Calculated properties

Crystal & Space group & Case & Functional & Result \\
\hline
Ca2Ga9Ru5 & I4/mmm, tetragonal & - & r2SCAN & B0 136 GPa \\
CoNi6Pd & P4/mmm & - & r2SCAN & Co-site Vzz 3.45 ×10²¹ V/m²; ηQ(Co) 0.00; magnitude of CQ(Co) 35.0 MHz; highest nuclear quadrupole resonance frequency of cobalt 7.51 MHz; Pd-site Vzz -0.67 ×10²¹ V/m²; ηQ(Pd) 0.00 \\
Pd5CuBi2 & Pmma & - & r2SCAN & imaginary part of the interband dielectric function at 3 eV 13; imaginary part of the interband dielectric function at 5 eV 7.3 \\
O4PbRbV & P21/m, monoclinic & - & r2SCAN & ΔEf -2.20 eV atom⁻¹ \\
HfO6RuSr2 & Fm-3m, cubic & - & r2SCAN & average volume per atom 13.0 A^3/atom \\
FeH6Li4 & R-3c, rhombohedral & - & r2SCAN+SOC & valence-band spin splitting 0.00 meV; spin-splitting parameter α of the valence band 0.00 eV Å; conduction-band spin splitting Δc 0.00 meV; linear spin-splitting coefficient of the conduction band 0.00 eV Å \\
Ag3As2Sr & C2/m, monoclinic & - & r2SCAN & Fermi-level density of states 0.22 per eV per atom \\
PtSi3Y3 & Imm2, orthorhombic & - & r2SCAN & ΔEf -1.01 eV atom⁻¹ \\
Hg2AsCl & Pmma & - & r2SCAN+rVV10 & mean net atomic charge of Hg from Bader analysis 0.35 e; mean net atomic charge of As from Bader analysis -0.07 e; mean net atomic charge of Cl from Bader analysis -0.63 e \\
C16H22CuN4O10 & P-1 & - & r2SCAN+rVV10 & average volume per atom 8.5 A^3/atom \\
InSr & Cmcm, orthorhombic & - & r2SCAN & elastic constant C11 33.1 GPa; elastic constant C12 16.9 GPa; elastic constant C13 20.8 GPa; elastic constant C22 61.3 GPa; elastic constant C23 18.6 GPa; elastic constant C33 64.3 GPa \\
Bi2(SeO3)2(SeO4) & C2/c & - & r2SCAN shifted to the HSE06 gap+SOC & refractive index extrapolated to infinite wavelength 2.03; ε∞ 4.11; index of refraction n for 589 nm light 2.08; birefringence in the long-wavelength limit 0.125; Δn at 589 nm 0.135; Abbe number Vd 26 \\
Y2MgSe4 & I-42d & - & r2SCAN shifted to the HSE06 gap & ordinary refractive index at 589 nm 2.58; refractive index for 589 nm light polarised parallel to the c-axis 2.62 \\
ErGe2Pt & Immm, orthorhombic & - & r2SCAN & Fermi-level density of states 0.26 per eV per atom \\
Pt9SnZr2 & P4/mmm, tetragonal & - & r2SCAN & volume-specific absorption cross-section σ_abs/V of a small sphere in H₂O (400–700 nm) 7.9 μm²/μm³; volume-specific absorption cross-section σ_abs/V of a small sphere in H₂O (700–1350 nm) 2.2 μm²/μm³ \\
HgKPS4 & P21/m, monoclinic & - & r2SCAN+rVV10 & mean net atomic charge of K from Bader analysis 0.85 e; mean net atomic charge of Hg from Bader analysis 0.69 e; mean net atomic charge of P from Bader analysis 1.63 e; mean net atomic charge of S from Bader analysis -0.79 e \\
NbNi2Si4Ti & P4mm, tetragonal & - & r2SCAN & magnetization 0.15 T; degree of spin polarisation at the Fermi energy 8 % \\
AlBiSe & P21/m, monoclinic & - & r2SCAN+rVV10 & K/μ 1.63; longitudinal sound velocity 2.49 km s⁻¹; transverse speed of sound 1.45 km s⁻¹; Debye sound velocity vD 1.61 km s⁻¹; Debye temp. 154 K; lower limit of lattice thermal conductivity 0.31 W m⁻¹ K⁻¹ \\
AsCa3P & P21/c, monoclinic & - & r2SCAN+rVV10 & energy offset between the first and second valence bands 0.08 eV \\
NbW4Cr & P4/mmm & - & r2SCAN & imaginary part of the interband dielectric function at 0.5 eV 30; imaginary part of the interband dielectric function at 0.75 eV 30; imaginary part of the interband dielectric function at 1 eV 37; imaginary part of the interband dielectric function at 1.25 eV 40; imaginary part of the interband dielectric function at 1.5 eV 37; imaginary part of the interband dielectric function at 2 eV 25 \\
La3N2Br3 & Cmcm & - & r2SCAN+rVV10 & mean net atomic charge of La from Bader analysis 1.87 e; mean net atomic charge of N from Bader analysis -1.67 e; mean net atomic charge of Br from Bader analysis -0.75 e \\
Be2Cl8CsNp & R-3, rhombohedral & - & r2SCAN+rVV10 shifted to the HSE06 gap & refractive index extrapolated to infinite wavelength 1.71; ε∞ 2.91; index of refraction n for 589 nm light 1.73; birefringence in the long-wavelength limit 0.019; Δn at 589 nm 0.023; Abbe number Vd 49 \\
As2NaO7Y & C2, monoclinic & - & r2SCAN & average volume per atom 14.4 A^3/atom \\
C16H22N2 & P-1, triclinic & - & r2SCAN+rVV10 & electron effective mass 5.00 m_e \\
FeIr4Si3Y2 & P-4m2, tetragonal & 193Ir Mössbauer spectroscopy & r2SCAN & average Mössbauer isomer shift (IS) referenced to iridium metal 0.77 mm/s \\
BiNb2Pd9 & P4/mmm, tetragonal & - & r2SCAN & imaginary part of the interband dielectric function at 0.5 eV 66; imaginary part of the interband dielectric function at 0.75 eV 61; imaginary part of the interband dielectric function at 1 eV 41; imaginary part of the interband dielectric function at 1.25 eV 37; imaginary part of the interband dielectric function at 1.5 eV 42; imaginary part of the interband dielectric function at 2 eV 36 \\
Ag3CoZn4 & P4/mmm, tetragonal & - & r2SCAN & unscreened plasma frequency 6.32 eV; vF,rms 9.76 ×10⁵ m/s; product of electrical resistivity ρ and carrier mean free path λ 12.8 ×10⁻¹⁶ Ω m²; smallest intraband plasma frequency 4.33 eV; maximum plasma energy ħω_p 7.11 eV; electrical resistivity times electron mean free path (ρ·λ) for transport along the best axis 10.4 ×10⁻¹⁶ Ω m² \\
AsCaCu & P63/mmc, hexagonal & - & r2SCAN & Ca-site Vzz -0.33 ×10²¹ V/m²; ηQ(Ca) 0.00; magnitude of CQ(Ca) 0.325 MHz; highest nuclear quadrupole resonance frequency of calcium 0.070 MHz; Cu-site Vzz 9.84 ×10²¹ V/m²; ηQ(Cu) 0.00 \\
CuTe2Se2 & C2/c & - & r2SCAN+rVV10 & volumetric mass density 6.10 g/cm³ \\
ordered HfPtCuIn0.5Al0.5 & P-4m2, tetragonal & - & r2SCAN & bandwidth of hyperbolic dispersion 0.00 eV; average interband ε₂ between 800 and 2500 nm 20 \\
BaPt6B4 & P-3m1 & - & r2SCAN & reflection dip wavelength λ_dip 390 nm; dip reflectivity R_dip 33 % \\
As4Ca3P2Sr3 & P-62m, hexagonal & - & r2SCAN+SOC & valence-band spin splitting 0.00 meV; conduction-band spin splitting Δc 0.00 meV \\